Calculated properties

Formula; System; Method; Remark; Energy of the final state relative to the neutral passivated site alone and NH3 in the gas [eV]
trivalent Si center back-bonded to two N atoms and one O atom near the Si(001)/Si₄O₅N₂ interface; 1.9 Å into the amorphous Si4O5N2 from interface 1, total charge 0, reaction: Si-H + NH3 → Si-NH2 + H2; HISS; "one path at one site in one model; an end point may not be fully relaxed; not checked against measurements"; -0.22